Calculated properties

compound  system  method  remark  result
slab model of the orthorhombic Pca21 ZrO2 (011) surface (free-standing, 6 cation layers)  polar axis c, with 3 H2O taken up on each face and 1 × (H⁺ taken off on the positive face and H⁺ added on the negative face) per 38 Å² cell  r2SCAN on r2SCAN+rVV10 geometries  not checked against measurements; the bare film is only metastable  energy change per cell on H2O uptake, relative to the bare film (negative if favourable) -9.120 eV
slab model of the orthorhombic Pca21 HfO2 (101) surface (free-standing, 8 cation layers)  polar axis c, with 2 H2O taken up on each face and 1 × (H⁺ taken off on the positive face and H⁺ added on the negative face) per 36 Å² cell  PBEsol on r2SCAN+rVV10 geometries  not checked against measurements; the bare film is only metastable  energy change per cell on H2O uptake, relative to the bare film (negative if favourable) -8.081 eV
slab model of the orthorhombic Pca21 Hf0.5Zr0.5O2 (001) surface (free-standing, 3 cation layers)  polar axis c, Hf and Zr in alternate planes, with 1 × (F⁻ added on the positive face and O replaced by F on the negative face) per 26 Å² cell  LDA on r2SCAN+rVV10 geometries  not checked against measurements; the bare film is only metastable  per-pair energy of placing charges on the bare film's surfaces by reaction with HF and elimination of H2O (negative means energetically favourable) -4.177 eV